MoPF6 in R-3, #148 by PBEsol => magnetic moment 0.38 Bohr magnetons per atom